First-principles data

[r2SCAN] Si impurity in strained Ge(001) under As (ε = +3%, Δμ_As = −0.2 eV): surface energy = 0.662 J/m², clearing potential = -0.590 eV, mean surface stress = 1.70 N/m, distance to a phase boundary = 0.39 eV, segregation energy = 0.0400 eV
[DD-r2SCANH with spin-orbit coupling] NaSbF6 [Fm-3m]: excess of the least direct gap over the band gap by DD-r2SCANH = 0.00 eV
[PBE] B2 TaRu [Pm-3m], (110) surface: work function = 4.47 eV
[r2SCAN] Ti contact to GaP(110) with 3 monolayers of interfacial ZnS: electron barrier = 1.35 eV
[the study of a defect (r2SCAN+rVV10, against HSE06's band edges)] ScYS3 [#62], P-for-S substitution: defect's formation energy in mid-gap, under the growth that favours it = 1.13 eV
[r2SCAN] Ag contact to GaAs(110) with 3 monolayers of interfacial ZnS: electron barrier = 1.14 eV
[HSE06+D3] SnCaI4 [#12]: volume = 38.5 Å³ per atom
[HSE06] AlCs3O3 [#12]: theoretical band gap = 4.19 eV
[r2SCAN] Sm2O6S [#15] (remark: 4f moments left out): magnetic moment = 0.00 μB per atom
[r2SCAN+rVV10] ZrLiTe2 (01-12) surface [#164]: work function = 3.89 eV
[RPBE] Pd4S [P-421c], (100) surface: adsorption energy of O by RPBE = 1.21 eV, adsorption energy of O less that of OOH by RPBE = -2.25 eV, adsorption energy of OOH by RPBE = 3.46 eV
[PBEsol] HfO2: monoclinic HfO2 with 2 Ti and 2 H added, and 2 Hf removed, structure 15a64a: energy from the start = -0.68 eV
[DD-r2SCANH with spin-orbit coupling] MoLi4O5 [#2]: excess of the least direct gap over the band gap by DD-r2SCANH = 0.06 eV
[r2SCAN+rVV10] CsC2 [P63/mmc], no spin: volume = 28.2 Å³ per atom
[PBE] Pd3Sr [#221]: magnetic moment = 0.00 μB per atom
[r2SCAN] TiZrCa2O6 [#146]: formation energy = -3.49 eV per atom